DFT results

We ran MACE-MPA-0+D3(BJ) (machine-learned potential) on Hf2S3Se [P3m1] and found that its K0 is 40 GPa.
We ran PW91 on MgGeN2 [R3m] and found that its K0 is 121 GPa.